Relaxed structures from a DFT study of Ni on Si's site in SiC (P63mc)

They can include metastable forms and reference structures, such as a clean host or a free molecule. Learned potentials proposed many of the starting structures, and made any amorphous part.

A periodic cell (C92NiSi91, charge -1, atomic moments summing to 2.2 μB), relaxed in r2SCAN:
184
Lattice="1.5389 7.9964 10.0772 10.7724 7.9964 0 -9.2335 10.6619 0" pbc="T T T"
Si -1.54 2.666 0.012
Si 1.54 2.666 0.012
Si -3.08 5.33 0.003
Si 0 5.325 0.006
Si 3.08 5.329 0.003
Si 6.159 5.332 0.003
Si -4.62 7.997 0.002
Si -1.541 7.993 0.004
Si 1.538 7.992 0.004
Si 4.619 7.997 0.002
Si 7.7 7.999 0.005
Si -6.161 10.664 0.005
Si -3.081 10.661 0.003
Si -0.002 10.658 0.004
Si 3.076 10.659 0.003
Si 6.156 10.663 0.003
Si -4.617 13.329 0.005
Si -1.54 13.326 0.004
Si 1.538 13.325 0.002
Si 4.615 13.326 0.003
Si 0.002 15.991 0.003
Si 3.075 15.992 0.004
Si 1.539 18.657 0.013
C 1.614 2.709 1.86
C 0 5.332 1.89
C 3.085 5.342 1.89
C -4.62 7.998 1.89
C -1.54 7.995 1.892
C 1.54 7.995 1.892
C 4.618 8 1.89
C 7.694 7.995 1.889
C -6.156 10.662 1.89
C -3.079 10.659 1.892
C -0.002 10.659 1.893
C 3.072 10.659 1.892
C 6.142 10.661 1.891
C 9.159 10.705 1.86
C -4.603 13.326 1.892
C -1.536 13.322 1.893
C 1.539 13.323 1.892
C 4.616 13.323 1.89
C 7.687 13.339 1.89
C -3.075 15.994 1.89
C -0.006 15.98 1.891
C 3.083 15.981 1.892
C 1.538 18.571 1.861
Si -1.541 4.433 2.518
Si 1.54 4.433 2.518
Si -3.083 7.11 2.519
Si -0.001 7.101 2.519
Si 3.083 7.109 2.52
Si 6.161 7.111 2.519
Si -4.625 9.775 2.518
Si -1.542 9.77 2.521
Si 1.536 9.77 2.522
Si 4.615 9.774 2.521
Si 7.703 9.778 2.518
Ni 10.772 9.773 2.518
Si -6.163 12.444 2.519
Si -3.076 12.437 2.52
Si 0.001 12.437 2.522
Si 3.078 12.436 2.522
Si 6.157 12.436 2.52
Si -4.615 15.104 2.518
Si -1.539 15.1 2.52
Si 1.539 15.104 2.521
Si 4.616 15.1 2.52
Si 0.008 17.773 2.519
Si 3.068 17.773 2.52
C 1.539 4.443 4.415
C 0 7.107 4.414
C 3.077 7.107 4.415
C -4.618 9.772 4.414
C -1.539 9.773 4.415
C 1.537 9.772 4.416
C 4.614 9.773 4.416
C 7.692 9.772 4.415
C -6.155 12.438 4.417
C -3.077 12.437 4.416
C 0 12.438 4.418
C 3.077 12.437 4.417
C 6.155 12.437 4.416
C 9.231 12.439 4.415
C -4.618 15.103 4.414
C -1.541 15.103 4.416
C 1.538 15.103 4.418
C 4.617 15.103 4.415
C 7.694 15.105 4.415
C -3.08 17.769 4.415
C -0.002 17.767 4.418
C 3.077 17.767 4.418
C 1.538 20.434 4.505
Si -0.002 5.324 5.034
Si -1.539 7.994 5.039
Si 1.538 7.994 5.041
Si 4.615 7.995 5.039
Si -3.081 10.661 5.038
Si -0.001 10.66 5.042
Si 3.077 10.66 5.042
Si 6.16 10.658 5.037
Si 9.241 10.656 5.037
Si -4.622 13.325 5.037
Si -1.541 13.328 5.039
Si 1.539 13.328 5.041
Si 4.618 13.327 5.038
Si 7.698 13.324 5.037
Si -6.16 15.988 5.036
Si -3.081 15.993 5.037
Si -0.001 15.997 5.038
Si 3.077 15.997 5.038
Si 6.155 15.993 5.038
Si -1.536 18.66 5.035
Si 1.538 18.668 5.038
Si 4.611 18.66 5.035
Si 3.068 21.318 5.037
C 1.538 7.995 6.927
C -3.079 10.661 6.925
C -0.001 10.663 6.928
C 3.078 10.662 6.928
C 6.157 10.661 6.926
C -4.617 13.326 6.928
C -1.539 13.328 6.926
C 1.539 13.328 6.929
C 4.618 13.327 6.925
C 7.695 13.327 6.928
C 10.771 13.326 6.924
C -6.155 15.991 6.925
C -3.08 15.992 6.928
C -0.001 15.991 6.93
C 3.078 15.991 6.93
C 6.156 15.993 6.928
C 9.234 15.993 6.926
C 1.537 18.649 6.941
C -4.617 18.658 6.927
C -1.54 18.657 6.928
C 4.616 18.657 6.928
C -0.008 21.326 6.94
C 3.084 21.326 6.939
Si 0 8.884 7.565
Si 3.077 8.884 7.564
Si 4.62 11.55 7.557
Si -1.543 11.551 7.558
Si 1.539 11.55 7.565
Si 7.694 11.55 7.563
Si -3.08 14.215 7.558
Si -0.001 14.215 7.56
Si 3.08 14.214 7.56
Si 6.157 14.215 7.558
Si 9.235 14.215 7.559
Si -7.696 16.877 7.557
Si -4.62 16.881 7.559
Si -1.541 16.881 7.559
Si 1.538 16.879 7.564
Si 4.617 16.881 7.559
Si 7.696 16.881 7.56
Si -3.079 19.547 7.56
Si 0 19.546 7.56
Si 3.075 19.546 7.559
Si 6.154 19.545 7.559
Si 1.538 22.21 7.559
Si 4.616 22.212 7.562
C -1.547 11.555 9.443
C 4.624 11.554 9.442
C 3.078 24.869 9.443
C 3.078 8.885 9.452
C 1.539 11.551 9.452
C -3.081 14.216 9.453
C -0.001 14.215 9.454
C 3.079 14.214 9.454
C 6.158 14.218 9.452
C 9.235 14.217 9.453
C -4.619 16.881 9.453
C -1.54 16.88 9.455
C 1.538 16.876 9.46
C 4.615 16.879 9.455
C 7.695 16.882 9.453
C 10.772 16.882 9.452
C -3.078 19.547 9.455
C -0.002 19.544 9.458
C 3.076 19.542 9.457
C 6.152 19.545 9.454
C -1.538 22.214 9.458
C 1.538 22.209 9.456
C 4.617 22.21 9.457

A periodic cell (C92NiSi91, charge +1, atomic moments summing to 0.7 μB), relaxed in r2SCAN:
184
Lattice="1.5389 7.9964 10.0772 10.7724 7.9964 0 -9.2335 10.6619 0" pbc="T T T"
Si 6.153 5.333 0
Si -4.612 7.995 -0.001
Si -1.538 7.997 -0.001
Si -3.076 10.662 -0.001
C 1.578 2.684 1.823
C 0.001 5.338 1.884
C 3.077 5.326 1.883
C -4.61 7.993 1.888
C -1.537 7.998 1.888
C 1.54 8 1.886
C 4.615 7.993 1.887
C 7.689 7.995 1.889
C -6.147 10.656 1.885
C -3.074 10.663 1.887
C 0.002 10.665 1.886
C 3.083 10.665 1.886
C 6.163 10.662 1.888
C 9.213 10.673 1.874
C -4.619 13.329 1.884
C -1.538 13.333 1.886
C 1.54 13.332 1.886
C 4.619 13.332 1.887
C 7.701 13.319 1.887
C -3.08 15.992 1.889
C 0.004 16.002 1.888
C 3.076 16 1.886
C 1.54 18.633 1.87
Si -1.518 4.457 2.542
Si 1.526 4.451 2.522
Si -3.069 7.11 2.526
Si 0.003 7.118 2.519
Si 3.073 7.11 2.519
Si 6.148 7.103 2.522
Si -4.604 9.77 2.523
Si -1.535 9.776 2.519
Si 1.541 9.777 2.516
Si 4.614 9.769 2.522
Si 7.694 9.754 2.543
Ni 10.803 9.788 2.533
Si -6.15 12.422 2.524
Si -3.076 12.437 2.522
Si 0.001 12.441 2.518
Si 3.079 12.442 2.518
Si 6.159 12.439 2.524
Si -4.619 15.103 2.521
Si -1.544 15.107 2.524
Si 1.539 15.107 2.522
Si 4.625 15.108 2.525
Si -0.017 17.781 2.543
Si 3.101 17.779 2.541
C 1.537 4.444 4.41
C 0 7.108 4.413
C 3.078 7.107 4.411
C -4.617 9.775 4.417
C -1.539 9.774 4.413
C 1.539 9.774 4.409
C 4.615 9.773 4.413
C 7.684 9.77 4.423
C -6.157 12.438 4.411
C -3.078 12.439 4.414
C 0 12.44 4.41
C 3.078 12.441 4.41
C 6.155 12.44 4.415
C 9.231 12.442 4.423
C -4.617 15.104 4.414
C -1.54 15.102 4.415
C 1.539 15.106 4.413
C 4.617 15.106 4.415
C 7.694 15.106 4.416
C -3.078 17.768 4.415
C -0.009 17.762 4.424
C 3.078 17.768 4.422
C 1.504 20.42 4.466
Si 0 5.336 5.044
Si -1.54 7.998 5.038
Si 1.54 7.999 5.032
Si 4.617 7.996 5.037
Si -3.076 10.663 5.039
Si 0 10.663 5.031
Si 3.076 10.664 5.031
Si 6.147 10.664 5.041
Si -4.614 13.329 5.039
Si -1.538 13.325 5.037
Si 1.539 13.328 5.034
Si 4.615 13.329 5.037
Si 7.689 13.332 5.045
Si -6.153 15.995 5.037
Si -3.077 15.991 5.041
Si -0.002 15.984 5.044
Si 3.078 15.988 5.044
Si 6.155 15.994 5.042
Si 1.53 18.638 5.048
Si 4.619 18.658 5.046
Si 3.082 21.328 5.026
Si 9.209 10.667 5.05
Si -1.545 18.655 5.051
C 1.54 7.997 6.921
C -3.077 10.663 6.929
C 0.002 10.661 6.921
C 3.079 10.664 6.919
C 6.155 10.662 6.925
C -4.616 13.328 6.926
C -1.538 13.326 6.927
C 1.539 13.329 6.921
C 4.617 13.332 6.923
C 7.694 13.33 6.931
C 10.773 13.329 6.929
C -6.155 15.993 6.925
C -3.076 15.992 6.928
C -0.001 15.99 6.929
C 3.079 15.993 6.929
C 6.156 15.996 6.929
C 9.234 15.993 6.926
C -4.614 18.657 6.923
C -1.539 18.658 6.933
C 1.538 18.654 6.935
C 4.617 18.661 6.929
C -0.006 21.327 6.937
C 3.071 21.322 6.922
Si 0 8.884 7.546
Si 3.082 8.885 7.542
Si 1.541 11.554 7.542
Si 4.619 11.555 7.544
Si -1.534 11.549 7.55
Si 7.687 11.555 7.562
Si -3.076 14.215 7.558
Si 0.001 14.214 7.556
Si 3.078 14.216 7.555
Si 6.154 14.219 7.558
Si 9.233 14.218 7.559
Si -7.693 16.885 7.551
Si -4.613 16.881 7.556
Si -1.538 16.88 7.561
Si 1.538 16.875 7.562
Si 4.617 16.883 7.559
Si 7.695 16.882 7.558
Si -3.079 19.548 7.557
Si -0.001 19.547 7.562
Si 3.078 19.546 7.559
Si 6.157 19.548 7.559
Si 1.537 22.215 7.559
Si 4.62 22.214 7.554
C 3.087 8.886 9.437
C 1.545 11.556 9.437
C 4.626 11.557 9.434
C 10.773 16.88 9.444
C -1.532 11.548 9.456
C -3.072 14.214 9.454
C 0.001 14.216 9.452
C 3.078 14.218 9.451
C 6.155 14.218 9.453
C 9.234 14.217 9.454
C -4.613 16.881 9.452
C -1.537 16.881 9.454
C 1.539 16.882 9.454
C 4.618 16.884 9.453
C 7.697 16.882 9.454
C -3.077 19.548 9.452
C 0.001 19.549 9.455
C 6.162 19.547 9.454
C 3.08 19.552 9.453
C -1.54 22.215 9.455
C 1.541 22.217 9.454
C 4.62 22.214 9.451
C 3.081 24.881 9.453
Si 3.084 10.665 10.034
Si 1.547 8.017 10.051
Si 0.025 10.655 10.052
Si -1.532 13.326 10.075
Si 1.54 13.331 10.069
Si 4.617 13.328 10.068
Si 3.079 15.996 10.075
Si 6.155 15.994 10.076
Si 9.232 15.992 10.075
Si -4.612 18.656 10.07
Si 1.541 18.66 10.075
Si 4.62 18.661 10.075
Si 7.7 18.656 10.076
Si -3.079 21.325 10.071
Si 0 21.327 10.076
Si 3.08 21.328 10.076
Si 6.162 21.323 10.076
Si 1.539 23.995 10.076
Si 4.621 23.993 10.073

A periodic cell (C48NiSi47, charge +2), relaxed in HSE06 with forces of up to 0.11 eV/Å left:
96
Lattice="0 0 10.0772 9.2335 5.3309 0 0 10.6619 0" pbc="T T T"
Si 4.61 2.662 0.001
Si 3.067 5.336 0.001
Si 7.687 13.335 0
C 1.531 2.666 1.887
C 4.595 2.663 1.891
C 3.061 5.323 1.891
C 6.14 5.327 1.892
C 1.533 8.012 1.888
C 4.62 7.998 1.889
C 7.667 8.02 1.878
C 0.004 10.641 1.878
C 3.088 10.659 1.888
C 6.16 10.659 1.887
C 9.231 10.68 1.889
C 7.692 13.338 1.891
Si 4.6 4.439 2.534
Si 7.656 4.448 2.548
Si 3.077 7.113 2.534
Si 6.135 7.079 2.547
Ni 9.215 7.106 2.502
Si 1.581 9.777 2.548
Si 4.628 9.767 2.529
Si 7.713 9.814 2.548
Si 6.153 12.444 2.534
Si 9.229 12.46 2.53
Si 1.512 4.478 2.551
Si 3.091 12.405 2.55
C 4.609 4.445 4.422
C 7.683 4.44 4.423
C 1.535 4.457 4.424
C 3.074 7.111 4.419
C 6.142 7.107 4.423
C 9.231 7.111 4.412
C 1.548 9.77 4.423
C 4.618 9.775 4.419
C 7.691 9.789 4.423
C 3.085 12.437 4.424
C 6.153 12.444 4.42
C 9.231 12.446 4.419
Si 1.571 2.689 5.026
Si 7.656 8.022 5.024
Si 0 10.623 5.024
Si 4.622 2.672 5.053
Si 3.079 5.34 5.053
Si 6.144 5.329 5.055
Si 1.538 7.992 5.051
Si 4.606 8.003 5.05
Si 3.086 10.66 5.055
Si 6.147 10.673 5.051
Si 9.23 10.677 5.056
Si 7.691 13.323 5.052
C -0.001 0.013 6.914
C 1.528 2.664 6.915
C 4.613 2.668 6.937
C 3.074 5.334 6.937
C 6.149 5.332 6.935
C 1.538 8.002 6.936
C 4.615 7.999 6.934
C 7.701 7.995 6.914
C 3.081 10.663 6.933
C 6.155 10.664 6.935
C 9.231 10.67 6.935
C 7.691 13.332 6.937
Si 7.687 6.219 7.543
Si 9.232 8.896 7.543
Si 1.545 11.55 7.543
Si 3.076 3.558 7.556
Si 6.152 3.556 7.566
Si 1.537 6.226 7.565
Si 4.612 6.223 7.566
Si 3.079 8.887 7.564
Si 6.153 8.888 7.552
Si 4.618 11.553 7.565
Si 7.692 11.556 7.565
Si 9.232 14.219 7.552
C 7.687 6.218 9.444
C 9.231 8.896 9.444
C 1.544 11.55 9.443
C 3.067 3.554 9.467
C 6.148 3.556 9.462
C 1.535 6.229 9.46
C 4.61 6.22 9.461
C 3.08 8.889 9.458
C 6.159 8.884 9.461
C 4.619 11.552 9.459
C 7.694 11.558 9.46
C 9.23 14.226 9.461
Si 0 0.023 10.032
Si 1.514 2.655 10.034
Si 7.709 7.99 10.032
Si 6.143 5.329 10.075
Si 1.542 8.006 10.075
Si 4.615 7.994 10.076
Si 3.086 10.661 10.073
Si 6.159 10.667 10.074
Si 9.231 10.676 10.073

A periodic cell (C48NiSi47, charge +1, net moment 1 μB), relaxed in HSE06:
96
Lattice="0 0 10.0772 9.2335 5.3309 0 0 10.6619 0" pbc="T T T"
Si 7.691 13.332 0.001
C 1.577 2.696 1.827
C 4.611 2.662 1.879
C 0.001 5.343 1.882
C 3.072 5.337 1.879
C 6.144 5.327 1.889
C 1.532 8.012 1.886
C 4.617 7.999 1.887
C 7.66 8.006 1.882
C 3.082 10.662 1.882
C 6.16 10.654 1.885
C 7.692 13.33 1.889
C 9.217 15.964 1.89
Ni 0.033 1.8 2.506
Si 4.603 4.439 2.518
Si 7.663 4.441 2.542
Si 1.531 4.459 2.512
Si 3.076 7.113 2.523
Si 6.139 7.085 2.54
Si 1.564 9.784 2.543
Si 4.621 9.77 2.521
Si 7.715 9.796 2.539
Si 3.081 12.428 2.514
Si 6.154 12.438 2.523
Si 9.229 12.45 2.522
C 1.532 4.444 4.4
C 4.608 4.44 4.41
C 3.069 7.107 4.412
C 6.134 7.102 4.421
C 9.188 7.079 4.433
C 1.535 9.768 4.422
C 4.611 9.772 4.413
C 7.687 9.775 4.419
C 3.073 12.435 4.402
C 6.148 12.435 4.412
C 9.227 12.438 4.414
C 7.676 15.091 4.423
Si 1.541 2.668 5.001
Si 4.611 2.664 5.033
Si 3.072 5.33 5.033
Si 6.141 5.325 5.047
Si 1.533 7.99 5.043
Si 4.602 7.998 5.043
Si 7.66 8 5.034
Si 3.075 10.661 5.04
Si 6.146 10.662 5.042
Si 9.231 10.663 5.039
Si 7.686 13.317 5.045
Si 9.217 15.962 5.037
C 1.526 2.66 6.899
C 3.073 5.334 6.918
C 6.149 5.33 6.929
C 9.228 5.328 6.926
C 1.534 7.996 6.93
C 4.613 7.997 6.93
C 7.689 7.996 6.923
C 3.077 10.659 6.923
C 6.152 10.661 6.928
C 9.229 10.665 6.923
C 4.615 13.325 6.918
C 7.69 13.326 6.932
Si 3.078 3.557 7.534
Si 7.689 6.218 7.547
Si 9.231 8.889 7.538
Si 1.539 11.548 7.539
Si 6.151 3.553 7.558
Si 1.537 6.22 7.556
Si 4.612 6.22 7.558
Si 3.075 8.884 7.558
Si 6.152 8.886 7.557
Si 4.614 11.551 7.556
Si 7.692 11.55 7.559
Si 9.23 14.214 7.559
C 1.545 0.894 9.436
C 0.006 3.562 9.434
C 3.085 3.561 9.426
C 7.692 6.221 9.446
C 6.156 3.556 9.453
C 1.538 6.226 9.452
C 4.618 6.223 9.453
C -0.001 8.896 9.465
C 3.08 8.888 9.453
C 6.161 8.885 9.461
C 4.618 11.551 9.451
C 7.695 11.555 9.454
Si 1.546 2.674 10.033
Si 7.717 7.993 10.047
Si 0.004 0.028 10.052
Si 4.614 2.666 10.066
Si 0 5.338 10.068
Si 3.076 5.334 10.065
Si 6.15 5.33 10.074
Si 1.541 8.003 10.074
Si 4.617 7.996 10.076
Si 3.08 10.663 10.069
Si 6.158 10.665 10.073

A periodic cell (C48NiSi47, net moment 2 μB), relaxed in HSE06 with forces of up to 0.15 eV/Å left:
96
Lattice="0 0 10.0772 9.2335 5.3309 0 0 10.6619 0" pbc="T T T"
Si 1.544 2.664 0
Si 0.003 5.327 0
Si 3.079 5.331 0
Si 4.619 13.326 0
C 9.2 15.948 1.845
C 1.599 2.698 1.863
C 0.005 5.329 1.889
C 3.078 5.34 1.888
C 6.143 5.323 1.885
C 1.53 8.007 1.885
C 4.609 7.998 1.886
C 7.638 7.989 1.859
C 6.159 10.648 1.887
C 3.08 10.665 1.887
C 4.624 13.32 1.887
C 7.693 13.317 1.885
Ni 0.01 1.778 2.517
Si 3.081 1.778 2.525
Si 1.542 4.442 2.526
Si 4.611 4.438 2.521
Si 7.676 4.44 2.521
Si 3.076 7.114 2.524
Si 6.144 7.089 2.527
Si 1.541 9.794 2.526
Si 4.615 9.769 2.521
Si 7.714 9.766 2.533
Si 6.16 12.432 2.523
Si 9.23 12.439 2.52
C 3.079 1.778 4.416
C 1.541 4.447 4.417
C 4.613 4.441 4.415
C 7.689 4.441 4.412
C 3.074 7.112 4.415
C 6.149 7.106 4.416
C 1.535 9.779 4.414
C 4.614 9.774 4.414
C 7.694 9.772 4.419
C 6.154 12.436 4.414
C 9.231 12.439 4.414
C 9.232 7.119 4.482
Si 1.538 2.669 5.039
Si 4.616 2.665 5.039
Si 0.002 5.33 5.041
Si 3.077 5.333 5.039
Si 6.153 5.33 5.039
Si 9.226 5.337 5.034
Si 1.536 8 5.036
Si 4.615 7.997 5.039
Si 7.693 7.994 5.041
Si 3.076 10.665 5.04
Si 6.155 10.66 5.039
Si 7.693 13.327 5.037
C 1.546 2.67 6.933
C 0.001 5.331 6.927
C 3.079 5.334 6.926
C 6.154 5.329 6.924
C 1.54 7.996 6.924
C 4.615 7.997 6.926
C 7.69 7.999 6.933
C 0 10.659 6.928
C 3.079 10.662 6.926
C 6.155 10.662 6.926
C 4.62 13.327 6.926
C 7.694 13.325 6.923
Si 7.693 6.219 7.549
Si 1.541 0.891 7.554
Si 0.003 3.553 7.556
Si 3.084 3.557 7.557
Si 1.54 6.22 7.557
Si 4.618 6.221 7.556
Si 0 8.882 7.551
Si 3.078 8.886 7.556
Si 6.155 8.886 7.556
Si 7.696 11.55 7.557
Si 4.618 11.551 7.558
Si 6.157 14.215 7.556
C 1.541 0.89 9.448
C 3.089 3.558 9.447
C 7.691 6.214 9.44
C 0.001 8.878 9.442
C 0.005 3.552 9.451
C 1.541 6.22 9.454
C 4.619 6.221 9.451
C 3.079 8.887 9.452
C 6.154 8.885 9.45
C 4.62 11.549 9.454
C 7.698 11.547 9.452
C 6.16 14.213 9.451
Si 6.153 5.328 10.073
Si 9.23 5.335 10.055
Si 1.539 7.999 10.073
Si 4.616 7.996 10.076
Si 7.702 7.984 10.059
Si 3.077 10.664 10.076
Si 6.16 10.659 10.075
Si 7.696 13.325 10.075

A periodic cell (C48NiSi47, charge -1, net moment 3 μB), relaxed in HSE06:
96
Lattice="0 0 10.0772 9.2335 5.3309 0 0 10.6619 0" pbc="T T T"
Si 1.543 2.667 0.01
Si 4.619 2.669 0.002
Si -0.001 5.325 0.003
Si 3.082 5.331 0.002
Si 6.162 5.334 0.004
Si 1.537 7.992 0.002
Si 4.615 8 0.002
Si 7.69 8 0.01
Si 0.001 10.655 0.01
Si 3.072 10.664 0.003
Si 6.151 10.662 0.002
Si 7.697 13.324 0.002
C 1.609 2.705 1.861
C 3.085 5.338 1.888
C 6.159 5.332 1.89
C 1.542 7.981 1.888
C 4.602 8 1.888
C 7.618 8.04 1.859
C -0.001 10.575 1.86
C 3.074 10.662 1.888
C 6.144 10.672 1.888
C 9.232 10.658 1.889
C 4.627 13.33 1.887
C 7.69 13.313 1.888
Si 3.071 1.783 2.514
Si 1.541 4.434 2.514
Si 4.619 4.444 2.515
Si 3.077 7.107 2.517
Si 6.158 7.115 2.515
Ni 9.23 7.106 2.514
Si 1.529 9.771 2.514
Si 4.61 9.775 2.515
Si 7.688 9.766 2.515
Si 6.154 12.439 2.517
Si 9.231 12.433 2.515
Si 7.702 15.102 2.515
C 3.078 1.778 4.412
C 1.54 4.442 4.412
C 4.617 4.442 4.413
C -0.001 7.106 4.412
C 3.078 7.107 4.412
C 6.154 7.109 4.414
C 1.538 9.77 4.413
C 4.614 9.774 4.412
C 7.691 9.774 4.413
C 6.154 12.439 4.413
C 7.695 15.102 4.414
C -0.001 1.776 4.499
Si 0.001 0.01 5.037
Si 1.53 2.66 5.038
Si 4.614 2.664 5.034
Si 0 5.326 5.034
Si 3.076 5.329 5.034
Si 6.159 5.333 5.034
Si 1.539 7.996 5.033
Si 4.618 7.996 5.033
Si 7.704 7.992 5.037
Si 3.074 10.664 5.034
Si 6.156 10.662 5.033
Si 7.695 13.328 5.033
C 1.546 2.669 6.936
C 0 5.329 6.925
C 3.081 5.333 6.923
C 6.157 5.331 6.925
C 1.54 7.993 6.922
C 4.614 7.997 6.922
C 7.687 8.001 6.937
C 0.001 10.652 6.936
C 3.077 10.662 6.924
C 6.153 10.664 6.922
C 4.62 13.328 6.923
C 7.694 13.324 6.922
Si 1.538 0.89 7.561
Si 0.001 3.551 7.561
Si 3.083 3.556 7.557
Si 1.541 6.217 7.556
Si 4.62 6.221 7.557
Si 7.698 6.221 7.562
Si 0.001 8.879 7.557
Si 3.077 8.885 7.556
Si 6.152 8.888 7.557
Si 7.695 11.548 7.556
Si 4.616 11.552 7.556
Si 6.159 14.216 7.557
C 3.09 3.56 9.444
C 0.001 8.872 9.443
C 6.146 8.892 9.443
C 1.538 0.889 9.453
C 0.001 3.552 9.454
C 6.161 3.556 9.452
C 1.541 6.214 9.451
C 4.622 6.223 9.451
C 7.699 6.221 9.454
C 3.075 8.886 9.45
C 7.694 11.547 9.451
C 4.614 11.554 9.45

A periodic cell (C48NiSi47, charge -2, net moment 2 μB), relaxed in HSE06:
96
Lattice="0 0 10.0772 9.2335 5.3309 0 0 10.6619 0" pbc="T T T"
Si 1.539 2.665 0.026
Si 4.617 2.672 0.006
Si 0 5.32 0.004
Si 3.083 5.328 0.006
Si 6.163 5.335 0.001
Si 1.535 7.994 0.004
Si 4.618 8.002 0.003
Si 7.691 7.996 0.019
Si 3.068 10.668 0.004
Si 6.152 10.658 0.004
Si 7.701 13.325 0.003
Si 9.232 15.99 0.019
C 1.628 2.717 1.844
C 7.604 8.044 1.835
C 9.229 15.89 1.834
C -0.001 5.329 1.889
C 3.086 5.345 1.892
C 6.154 5.33 1.885
C 1.544 7.984 1.891
C 4.597 7.999 1.89
C 3.077 10.663 1.888
C 6.147 10.671 1.89
C 4.633 13.327 1.892
C 7.687 13.308 1.889
Si 3.059 1.795 2.508
Si 1.544 4.417 2.508
Si 4.618 4.443 2.512
Si -0.001 7.102 2.511
Si 3.074 7.109 2.514
Si 6.171 7.124 2.5
Si 7.689 9.744 2.502
Si 1.511 9.783 2.502
Si 4.61 9.776 2.511
Si 6.154 12.434 2.513
Si 7.716 15.108 2.5
Ni 9.229 7.104 2.56
C 3.077 1.78 4.416
C 1.541 4.441 4.416
C 4.616 4.442 4.412
C 0 7.107 4.411
C 3.076 7.108 4.411
C 6.155 7.111 4.408
C 1.536 9.773 4.41
C 4.615 9.773 4.411
C 7.691 9.771 4.41
C 6.155 12.438 4.41
C 7.697 15.103 4.408
C 0.001 1.779 4.585
Si 0 0.022 5.046
Si 4.614 2.663 5.032
Si 3.075 5.329 5.031
Si 6.164 5.335 5.022
Si 1.538 8.001 5.029
Si 4.62 7.994 5.029
Si 7.713 7.985 5.045
Si 3.072 10.665 5.026
Si 6.159 10.659 5.029
Si 9.232 10.654 5.026
Si 7.695 13.332 5.028
Si 1.52 2.655 5.052
C 4.62 2.667 6.923
C 0 5.329 6.921
C 3.08 5.332 6.923
C 6.157 5.331 6.917
C 1.54 7.991 6.92
C 4.613 7.997 6.92
C 7.675 8.008 6.944
C 0.001 10.64 6.944
C 3.077 10.662 6.921
C 6.152 10.665 6.92
C 7.695 13.323 6.919
C 1.558 2.676 6.951
Si 1.535 0.89 7.564
Si 3.086 3.558 7.57
Si 1.54 6.215 7.556
Si 4.62 6.221 7.554
Si 7.7 6.222 7.559
Si 0.002 8.876 7.564
Si 3.076 8.885 7.555
Si 6.148 8.89 7.563
Si 9.232 8.879 7.564
Si 7.694 11.547 7.554
Si 4.615 11.553 7.556
Si 6.16 14.217 7.554
C 0.001 3.555 9.45
C 3.093 3.562 9.445
C 4.619 6.224 9.449
C 7.692 6.218 9.445
C 0.003 8.867 9.438
C 6.141 8.895 9.438
C 7.694 11.547 9.45
C 1.541 11.55 9.45
C 6.162 14.215 9.449
C 1.543 6.216 9.452
C 3.075 8.886 9.45
C 4.616 11.555 9.452

A periodic cell (C48NiSi47, charge -4), relaxed in HSE06:
96
Lattice="0 0 10.0772 9.2335 5.3309 0 0 10.6619 0" pbc="T T T"
Si 4.609 2.672 0.022
Si -0.001 5.316 0.017
Si 3.08 5.322 0.022
Si 6.168 5.338 0.017
Si 1.531 8 0.023
Si 4.626 8.003 0.023
Si 3.065 10.669 0.017
Si 6.154 10.653 0.023
Si 7.705 13.332 0.024
Si 0.001 0.024 0.066
Si 1.519 2.654 0.065
Si 7.716 7.985 0.064
C 7.576 8.064 1.848
C 1.658 2.733 1.851
C 3.08 5.349 1.904
C 6.149 5.327 1.893
C 1.548 7.978 1.905
C 4.598 7.996 1.905
C 0.001 10.525 1.851
C 3.082 10.657 1.895
C 6.144 10.678 1.905
C 9.231 10.667 1.894
C 4.635 13.321 1.904
C 7.684 13.312 1.905
Ni 0 1.78 2.491
Si 3.028 1.79 2.512
Si 1.524 4.391 2.512
Si 4.611 4.439 2.511
Si 7.731 4.481 2.511
Si 3.076 7.108 2.515
Si 6.207 7.121 2.511
Si 7.704 9.722 2.511
Si 1.5 9.805 2.511
Si 4.613 9.773 2.515
Si 6.154 12.437 2.515
Si 9.231 12.437 2.514
C 3.079 1.778 4.42
C 1.54 4.443 4.42
C 4.616 4.441 4.418
C 0 7.105 4.421
C 3.078 7.107 4.421
C 6.152 7.108 4.419
C 1.538 9.768 4.42
C 4.614 9.774 4.421
C 7.69 9.775 4.42
C 6.156 12.439 4.42
C 7.694 15.1 4.419
C 9.231 7.105 4.535
Si 0 0.043 5.023
Si 1.498 2.642 5.022
Si 4.609 2.662 5.034
Si 3.071 5.325 5.034
Si 6.167 5.337 5.029
Si 1.539 8.003 5.034
Si 4.624 7.993 5.034
Si 7.732 7.973 5.022
Si 9.232 10.647 5.03
Si 3.065 10.668 5.03
Si 6.161 10.658 5.034
Si 7.696 13.334 5.034
C 1.557 2.676 6.942
C -0.001 5.329 6.928
C 3.08 5.334 6.928
C 6.156 5.33 6.928
C 1.541 7.99 6.929
C 4.611 7.997 6.929
C 7.674 8.008 6.941
C 0 10.639 6.942
C 3.076 10.663 6.928
C 6.151 10.667 6.928
C 4.622 13.328 6.928
C 7.693 13.322 6.929
Si 1.53 0.894 7.571
Si 0 3.543 7.57
Si 3.083 3.556 7.575
Si 6.159 3.556 7.569
Si 1.539 6.215 7.568
Si 4.62 6.22 7.569
Si 7.704 6.225 7.57
Si 0.002 8.88 7.576
Si 3.076 8.887 7.568
Si 6.152 8.888 7.575
Si 7.695 11.547 7.568
Si 4.614 11.552 7.568
C 3.092 3.562 9.445
C 7.692 6.217 9.45
C 0.003 8.872 9.445
C 6.146 8.894 9.445
C 0.002 3.56 9.45
C 1.543 6.218 9.461
C 4.619 6.224 9.461
C 3.077 8.884 9.461
C 1.545 11.548 9.451
C 4.618 11.555 9.461
C 7.693 11.55 9.461
C 6.161 14.215 9.461
